CoGa$_{2}$Mg$_{2}$ [No. 139] by r2SCAN → compression modulus 72 GPa
La$_{5}$S$_{5}$Se$_{2}$ [No. 12] by PBEsol → compression modulus 69 GPa
KMo$_{7}$S$_{18}$Ti$_{2}$ [No. 187] by r2SCAN → compression modulus 26 GPa
Ti26Ta3Nb3N32 [R3m] by r2SCAN → compression modulus 301 GPa
F$_{2}$Hf$_{6}$O$_{11}$ [No. 2] by r2SCAN → compression modulus 132 GPa
NaO$_{3}$V [No. 60] by r2SCAN → compression modulus 39 GPa
LaNi$_{2}$Ru$_{3}$ [No. 191] by r2SCAN → compression modulus 182 GPa
GaIr [No. 198] by r2SCAN → compression modulus 218 GPa
AlLiO$_{2}$ [No. 59] by r2SCAN → compression modulus 159 GPa
Na3LiCd4Al4P8 [P1] by r2SCAN → compression modulus 47 GPa
N$_{4}$SiSnSr$_{2}$ [No. 4] by r2SCAN → compression modulus 113 GPa
Ba$_{3}$F$_{2}$O$_{5}$Sc$_{2}$ [No. 139] by r2SCAN → compression modulus 100 GPa
Ac$_{4}$AlLaMg$_{2}$N$_{10}$Si$_{2}$ [No. 11] by r2SCAN+rVV10 → compression modulus 138 GPa
Rh2HfSn [I4/mmm] by r2SCAN → compression modulus 197 GPa
YZrF7 [P21] by r2SCAN → compression modulus 52 GPa
half-Heusler MgCuBi [F-43m] by r2SCAN → compression modulus 64 GPa